Within r²SCAN, PtRh₂Ta (space group P4/mmm) (treated as non-magnetic) is found to have a ΔHf of -0.72 eV/atom.

Within HSE, In₄HgGe₄Si₅As₆ (space group Cc) is found to have a calculated direct band gap of 0.94 eV.

Ta₅C₄Sb₂ (space group R3̄m) was studied in r²SCAN, where its volume per atom equals 15.1 Å3/atom.

Within r²SCAN, Hf₈YCaC₃N₇ (space group P2/m) is found to have a ΔHf of -1.72 eV/atom.

PrOs4As12 (space group Im-3) was studied in r²SCAN, where its calculated density equals 9.50 g/cm³, its energy relative to competing phases equals -3 meV atom⁻¹ and its DOS(EF) equals 0.50 per eV per atom.

CuSi₂P₃ (space group Cmc2₁) was studied in HSE06+D3, where its magnetic moment per atom equals 0.00 μB per atom.

Within r2SCAN+rVV10, Sr₅Te₂S₃ (space group R3̄m) is found to have a volume per atom of 30.9 Å3/atom.

Within r²SCAN, a (202̄1)-oriented surface of SnGa₂Ni₃ (space group P6̄m2) (treated as non-magnetic) is found to have a specific surface energy of 1.53 J m-2.

GeSi₆N₄ (space group P2₁) was studied in r²SCAN, where its volume per atom equals 14.4 Å3/atom.

Ca₃Ge₄S₇ (space group R3) (carriers: holes) was studied in HSE06 with spin-orbit coupling where it matters, at 300 K, where its hole density-of-states effective mass (HSE06) equals 1.39 m0.

Within r2SCAN+rVV10, IrEu₃C₄ (space group C2/m) is found to have a calculated density of 8.40 g/cm³, an energy relative to competing phases of 13 meV atom⁻¹, a crystal binding energy relative to isolated atoms of 6.04 eV/atom and a DOS(EF) of 0.48 per eV per atom.

Th2CSe (space group R-3m) was studied in r2SCAN+rVV10, where its magnetic moment per atom equals 0.00 μB per atom.

Within r2SCAN+D4, GaSiTe (space group P3̄m1) is found to have a ΔHf of -0.26 eV/atom.

Within r2SCAN+U, YFe2O5 (space group Cmc21) is found to have a volume per atom of 13.0 Å3/atom.

Within HSE, Cr₃Co₂O₁₂ (space group R3̄) is found to have a calculated electronic band gap of 3.17 eV.

Within r2SCAN+D4, moncheite (PtTe₂) is found to have a G of 33 GPa and a modulus of elasticity of 83 GPa.

LiBTeO5 (space group C2/c) was studied in r²SCAN, where its ΔHf equals -1.77 eV/atom.

VNi₂₄Mg₁₁O₃₆ (space group Cmmm) was studied in r2SCANh, where its calculated electronic band gap equals 1.73 eV.

Within r2SCAN+rVV10, Hf₆Cs₂P₃Te₆ (space group P3̄1m) is found to have a calculated density of 7.59 g/cm³, an energy relative to competing phases of -14 meV atom⁻¹, a crystal binding energy relative to isolated atoms of 5.21 eV/atom and a DOS(EF) of 0.29 per eV per atom.

Within r²SCAN, oxyapatite Sr₁₀O₂₅P₆ is found to have a ΔHf of -3.14 eV/atom.

Within r²SCAN, Bi2O3 (space group R-3) is found to have a G of 16 GPa and a modulus of elasticity of 41 GPa. In experiments on Bi2O3 (β (tetragonal)), the Young's modulus is 90 GPa (490 nm film on fused quartz, (021) oriented, nanoindentation).

Zr₂RhTe₆ (space group C2/m) was studied in r²SCAN, where its calculated density equals 6.27 g/cm³, its energy relative to competing phases equals 59 meV atom⁻¹, its crystal binding energy relative to isolated atoms equals 4.19 eV/atom and its DOS(EF) equals 0.24 per eV per atom.

USbSe (space group P4/nmm) was studied in r²SCAN, where its G equals 43 GPa and its modulus of elasticity equals 108 GPa.

Sc₃Bi₂SbO₁₂ (space group P2/c) was studied in HSE, where its calculated electronic band gap equals 2.92 eV.

Hf₃Mg₂Li₂N₆ (space group P3m1) was studied in HSE, where its calculated electronic band gap equals 0.95 eV.

Within r2SCAN+rVV10, Ga₄Li₁₁C₂₄ (space group P3̄m1) is found to have an area-weighted mean surface energy from the Wulff construction of 0.63 J m-2, a Wulff shape flatness of 6.71 and a formation energy of a 5 nm nanoparticle of 0.011 eV/atom.

Within r²SCAN, Ta₁₂Na₅N₂₀ (space group C2/m) is found to have a calculated density of 9.68 g/cm³, an energy relative to competing phases of 76 meV atom⁻¹, a crystal binding energy relative to isolated atoms of 6.44 eV/atom and a DOS(EF) of 0.24 per eV per atom.

Within HSE, CsAlTh2Ti2O10 (space group P21/c) is found to have a calculated direct band gap of 4.80 eV.

Within G0W0@r2SCAN, K₂Si₄O₉ wadeite is found to have a calculated G₀W₀ quasiparticle band gap of 8.34 eV.

Sn₃Hg₄PbLi₈Te₁₆ (space group P4̄m2) (treated as non-magnetic) was studied in r2SCAN+rVV10, where its calculated density equals 5.54 g/cm³ and its crystal binding energy relative to isolated atoms equals 2.70 eV/atom.

Within HSEsol, forsterite (Mg₂SiO₄) (space group Pnma) is found to have a calculated direct band gap of 6.71 eV, a calculated density of 3.29 g/cm³ and an energy relative to competing phases of -24 meV atom⁻¹. In experiments on it, the band gap is 8.4 eV (forsterite, single crystal) and the density is 3.217 g/cm³ (olivine).

Cu2HgGeSeS3 (space group Cm) was studied in r²SCAN, where its volume per atom equals 20.7 Å3/atom.